Computed values

monoclinic NiW3B4 (space group Cm) / DFT (r2SCAN) / W–neighbour distance averaged over the 7 closest atoms 2.332 angstrom / Ni–neighbour distance averaged over the 7 closest atoms 2.363 angstrom